r2SCAN meta-GGA gives Sr4Al4Si4H3 [P3m1] a cohesive energy (E_coh) of 3.66 eV/atom and a DOS at the Fermi level of 0.079 per eV per atom.
r2SCAN meta-GGA gives Al4SiC4 [P63mc] a cohesive energy (E_coh) of 5.69 eV/atom.
r2SCAN meta-GGA gives Y2Zr3O9 [P1] a cohesive energy (E_coh) of 7.43 eV/atom.
r2SCAN meta-GGA predicts that AcSi [Cmcm] has a cohesive energy (E_coh) of 4.73 eV/atom.
r2SCAN meta-GGA gives Ta3W5ReRu [P4mm] a cohesive energy (E_coh) of 7.94 eV/atom and a DOS at the Fermi level of 0.498 per eV per atom.
r²SCAN+rVV10 gives SrNI [C2/m] a cohesive energy (E_coh) of 3.96 eV/atom.